Calculated properties

According to DFT (r2SCAN), H_O (4-fold site) in rhombohedral CaSc2MoO6 in R3 (1 in every 24 substituted) has a lattice parameter a of 5.406 angstrom, a cell parameter along the c axis of 14.49 angstrom and an average bond length at the dopant site (4 nearest neighbors) of 2.204 angstrom.

At the hybrid DFT (HSE06) level, the triclinic In2Al2AsSb3 (010) surface in P1 (8.8 Å thick layer) shows an electron affinity (EA) of 3.78 eV.

At the DFT (r2SCAN) level, trigonal Al6P5Sb in P3m1 shows a calculated HOMO-LUMO gap of 0.141 eV.

According to hybrid DFT (HSE06), the (110) surface of Na5Cl4Br in C2/m (11.4 Å film) has a calculated lowest direct band-gap energy E_dir of 5.536 eV.

At the DFT (r2SCAN) level, NbVW2O10 in C2 shows an E_form of -2.43 eV per atom.

According to HSE03, the rhombohedral Pb4SSe2Te (11-20) surface in R3m (4.3 Å thick layer) has a calculated lowest direct band-gap energy E_dir of 2.011 eV.

At the hybrid DFT (HSE06) level, the cubic NaSrAs (110) surface in F-43m (12.6 Å thick layer) shows an electron affinity (EA) of 2.54 eV.

According to PET-OMat-S (machine-learned potential), Cu2HgSiSeTe3 in Cm has an E_form of -0.15 eV per atom.

According to HISS, the orthorhombic Sc2S3 (010) surface in Fddd (5.1 Å thick layer) has a calculated energy gap of 3.21 eV. In experiments on bulk Sc2S3 (Fddd), the band gap is 2.8 eV.

According to DFT (r2SCAN), the orthorhombic CuBSe2 (010) surface in Pna21 (11.0 Å thick layer) has an electron affinity (EA) of 3.43 eV.

According to DFT (PBEsol), the monoclinic NiPS (001) surface in P21/c (10.9 Å thick layer) has an electron work function of 5.10 eV.

According to DFT (r2SCAN), monoclinic YAgS2 in P2/m has a direction-averaged hole mass mh (harmonic mean) of 0.446 mₑ.

According to hybrid DFT (HSE06), monoclinic NaLiTiCrSe4 in P2/m has a magnetic moment of 0.50 μB/atom.

According to hybrid DFT (HSE06), rhombohedral ScInGaCrO6 in R3 has an elastic-constant Debye temperature TD of 601.2 K.

According to r2SCAN+D3(BJ), monoclinic Sr2ZrTiO6 in C2/m has a calculated width of the largest electronic gap close to EF of 3.110 eV and a calculated HOMO-LUMO gap of 3.110 eV.

At the DFT (LDA) level, neutral B_i in trigonal CoAl11 in P-3m1 (supercell size: 48 atoms) shows an average DOS within approximately ±0.4 eV of the Fermi level of 0.490 states/eV per atom and a maximum local spin moment of 0.000 Bohr magnetons.

According to DFT (r2SCAN), N_O (site 2 of 3) in trigonal Ag6Mo2O7F3Cl in P3m1 (1 in every 14 substituted) has a calculated width of the largest electronic gap close to EF of 1.813 eV and a calculated HOMO-LUMO gap of 0.000 eV.

At the SOGGA11 level, tetragonal Co4Pt5Ni in P4/mmm shows an average DOS within approximately ±0.4 eV of the Fermi level of 1.323 states/eV per atom, a spin polarization near the Fermi level of -52.99 % and a maximum local spin moment of 1.922 Bohr magnetons.

At the hybrid DFT (HSE06) level, neutral V_Ge (next to 3 Si and 1 Sn) in monoclinic ordered Sn0.2Ge0.6Si0.2 in Cm (supercell size: 30 atoms) shows an average DOS within approximately ±0.4 eV of the Fermi level of 0.174 states/eV per atom.

According to MS0, neutral Sn_i in orthorhombic Sr3Zn2Sn2 in Immm (35-atom supercell, elemental reference states) (remark: doubtful: it includes the strain energy of another functional's geometry) has an E_form of 0.34 eV.

At the DFT (PBEsol) level, the (001) surface of ZrPtGa2 in Pnma (14.8 Å film) shows an E_surf of 2.00 J/m2.

According to hybrid DFT (HSE06), the trigonal BaV2CoO8 (10-10) surface in P-3 (4.5 Å thick layer) (remark: doubtful: this k-mesh is coarse for a metal) has a VBM depth below vacuum of 8.39 eV.

According to r2SCAN+rVV10, the (11-20) surface of CsMnBiCl6 in P312 (3.4 Å film) has a maximum local spin moment of 4.392 Bohr magnetons.

According to DFT (PBEsol), neutral In_Sc (site 2 of 2) in monoclinic Sc2In3GaN6 in Pm (24-atom supercell, elemental reference states) has an E_form of 4.33 eV.